Calculated properties

[r2SCAN+U] F6 Fe1 Li3 (space group P-31c): decomposition energy (negative if stable) = 29 meV per atom